DFT-r2SCAN predicts that an undercoordinated C site (three Si neighbors, one dangling bond) to which Br has been added near the boundary between SiO₂ and the polar planes of 4H-SiC (0.9 Å into the 4H-SiC from interface 2, the C face, (000-1), of 4H-SiC against SiO2) (remark: one site in one model; one charge is only metastable; a lower structure may be missing; its depth differs with its charge; the same calculation in HSE06 missed its lab check) has a thermodynamic transition level ε(+1/0) relative to the 4H-SiC valence band maximum of -0.02 eV.